CaPtIn [Pnma], r2SCAN structure, axes b < a < c | PBEsol | areal ballistic conductance for transport normal to the (111) plane: 0.512 ×10¹⁵ S/m²
intermetallic Y2MgCu2 [P4/mbm], structure optimized with r2SCAN | LAK | areal ballistic conductance for transport normal to the (001) plane: 0.638 ×10¹⁵ S/m² | areal ballistic conductance for transport normal to the (100) plane: 0.599 ×10¹⁵ S/m² | areal ballistic conductance for transport normal to the (110) plane: 0.591 ×10¹⁵ S/m² | areal ballistic conductance for transport normal to the (101) plane: 0.685 ×10¹⁵ S/m² | areal ballistic conductance for transport normal to the (111) plane: 0.688 ×10¹⁵ S/m²
LaPdP [P63/mmc], r2SCAN structure | r2SCAN | areal ballistic conductance for transport normal to the (0001) plane: 0.0600 ×10¹⁵ S/m² | areal ballistic conductance for transport normal to the (10-10) plane: 0.127 ×10¹⁵ S/m² | areal ballistic conductance for transport normal to the (11-20) plane: 0.126 ×10¹⁵ S/m² | areal ballistic conductance for transport normal to the (10-11) plane: 0.119 ×10¹⁵ S/m²
titanium ruthenium silicide (TiRuSi) [Ima2], r2SCAN-optimized geometry with lattice parameters c < a < b | PBEsol | areal ballistic conductance for transport normal to the (001) plane: 0.152 ×10¹⁵ S/m² | areal ballistic conductance for transport normal to the (100) plane: 0.323 ×10¹⁵ S/m² | areal ballistic conductance for transport normal to the (010) plane: 0.129 ×10¹⁵ S/m² | areal ballistic conductance for transport normal to the (110) plane: 0.294 ×10¹⁵ S/m² | areal ballistic conductance for transport normal to the (101) plane: 0.250 ×10¹⁵ S/m² | areal ballistic conductance for transport normal to the (011) plane: 0.157 ×10¹⁵ S/m²
scandium phosphide (Sc3P) [Pnma], r2SCAN-optimized geometry with lattice parameters c < a < b | PBEsol | areal ballistic conductance for transport normal to the (111) plane: 0.159 ×10¹⁵ S/m²
NbPtSi [Pnma], r2SCAN structure, axes b < a < c | HSE06 | areal ballistic conductance for transport normal to the (001) plane: 0.385 ×10¹⁵ S/m² | areal ballistic conductance for transport normal to the (100) plane: 0.307 ×10¹⁵ S/m² | areal ballistic conductance for transport normal to the (010) plane: 0.409 ×10¹⁵ S/m² | areal ballistic conductance for transport normal to the (110) plane: 0.377 ×10¹⁵ S/m² | areal ballistic conductance for transport normal to the (101) plane: 0.343 ×10¹⁵ S/m² | areal ballistic conductance for transport normal to the (011) plane: 0.386 ×10¹⁵ S/m²
palladium boride (Pd2B) [Pnnm] | HSE06 (remark: not checked against measurements) | areal ballistic conductance for transport normal to the (001) plane: 0.411 ×10¹⁵ S/m² | areal ballistic conductance for transport normal to the (100) plane: 0.568 ×10¹⁵ S/m² | areal ballistic conductance for transport normal to the (010) plane: 0.847 ×10¹⁵ S/m² | areal ballistic conductance for transport normal to the (110) plane: 0.683 ×10¹⁵ S/m² | areal ballistic conductance for transport normal to the (101) plane: 0.500 ×10¹⁵ S/m² | areal ballistic conductance for transport normal to the (011) plane: 0.529 ×10¹⁵ S/m²
HfCuGe2 [P4/nmm], r2SCAN structure | LAK | areal ballistic conductance for transport normal to the (001) plane: 0.416 ×10¹⁵ S/m² | areal ballistic conductance for transport normal to the (100) plane: 0.613 ×10¹⁵ S/m² | areal ballistic conductance for transport normal to the (110) plane: 0.559 ×10¹⁵ S/m² | areal ballistic conductance for transport normal to the (101) plane: 0.594 ×10¹⁵ S/m² | areal ballistic conductance for transport normal to the (111) plane: 0.558 ×10¹⁵ S/m²
nisbite (NiSb2), r2SCAN-optimized geometry with lattice parameters c < a < b | HSE06 | areal ballistic conductance for transport normal to the (111) plane: 0.529 ×10¹⁵ S/m²
ZrSiTe [P4/nmm], structure optimized with r2SCAN | HSE06 (remark: without dispersion, so weakly bound layers or chains may lie too far apart) | areal ballistic conductance for transport normal to the (001) plane: 0.0716 ×10¹⁵ S/m² | areal ballistic conductance for transport normal to the (100) plane: 0.320 ×10¹⁵ S/m² | areal ballistic conductance for transport normal to the (110) plane: 0.301 ×10¹⁵ S/m² | areal ballistic conductance for transport normal to the (101) plane: 0.304 ×10¹⁵ S/m² | areal ballistic conductance for transport normal to the (111) plane: 0.292 ×10¹⁵ S/m²
intermetallic PdAl [P2_13] | LAK (remark: not checked against measurements) | areal ballistic conductance for transport normal to the (001) plane: 0.417 ×10¹⁵ S/m² | areal ballistic conductance for transport normal to the (110) plane: 0.405 ×10¹⁵ S/m² | areal ballistic conductance for transport normal to the (111) plane: 0.420 ×10¹⁵ S/m² | orientation-averaged ballistic conductance per unit area: 0.415 ×10¹⁵ S/m²
YCuSb2 [P4/nmm], r2SCAN structure | PBEsol | areal ballistic conductance for transport normal to the (001) plane: 0.199 ×10¹⁵ S/m² | areal ballistic conductance for transport normal to the (100) plane: 0.497 ×10¹⁵ S/m² | areal ballistic conductance for transport normal to the (110) plane: 0.440 ×10¹⁵ S/m² | areal ballistic conductance for transport normal to the (101) plane: 0.466 ×10¹⁵ S/m² | areal ballistic conductance for transport normal to the (111) plane: 0.427 ×10¹⁵ S/m²
D019 Al3Y [P6_3/mmc], structure optimized with r2SCAN | r2SCAN | areal ballistic conductance for transport normal to the (0001) plane: 0.565 ×10¹⁵ S/m² | areal ballistic conductance for transport normal to the (10-10) plane: 0.309 ×10¹⁵ S/m² | areal ballistic conductance for transport normal to the (11-20) plane: 0.318 ×10¹⁵ S/m² | areal ballistic conductance for transport normal to the (10-11) plane: 0.485 ×10¹⁵ S/m²
La2BiN [P4/nmm], r2SCAN structure | r2SCAN (remark: without dispersion, so weakly bound layers or chains may lie too far apart; its Fermi surface is small, so slight doping could change this greatly; it has a gap, or nearly one, in some functional, so may be no metal) | areal ballistic conductance for transport normal to the (001) plane: 0.0157 ×10¹⁵ S/m² | areal ballistic conductance for transport normal to the (100) plane: 0.0154 ×10¹⁵ S/m² | areal ballistic conductance for transport normal to the (110) plane: 0.0168 ×10¹⁵ S/m² | areal ballistic conductance for transport normal to the (101) plane: 0.0176 ×10¹⁵ S/m² | areal ballistic conductance for transport normal to the (111) plane: 0.0182 ×10¹⁵ S/m²
hexagonal RhB | r2SCAN with spin–orbit coupling (remark: not checked against measurements) | areal ballistic conductance for transport normal to the (0001) plane: 0.482 ×10¹⁵ S/m² | areal ballistic conductance for transport normal to the (10-10) plane: 0.348 ×10¹⁵ S/m² | areal ballistic conductance for transport normal to the (11-20) plane: 0.355 ×10¹⁵ S/m² | areal ballistic conductance for transport normal to the (10-11) plane: 0.417 ×10¹⁵ S/m² | orientation-averaged ballistic conductance per unit area: 0.408 ×10¹⁵ S/m²
tantalum molybdenum nitride (TaMoN) [P4/nmm], structure optimized with r2SCAN | r2SCAN with spin–orbit coupling (remark: the lattice has imaginary phonons at 295 K in one or more functionals) | areal ballistic conductance for transport normal to the (001) plane: 0.186 ×10¹⁵ S/m² | areal ballistic conductance for transport normal to the (100) plane: 0.718 ×10¹⁵ S/m² | areal ballistic conductance for transport normal to the (110) plane: 0.617 ×10¹⁵ S/m² | areal ballistic conductance for transport normal to the (101) plane: 0.670 ×10¹⁵ S/m² | areal ballistic conductance for transport normal to the (111) plane: 0.600 ×10¹⁵ S/m²